DFT results

## cubic LuCoTe (F-43m), temperature: 300, bands: hse06, carriers: holes, doping: 19
strained cells' levels (r²SCAN, without spin-orbit coupling) results
hole deformation potential: 2.1 eV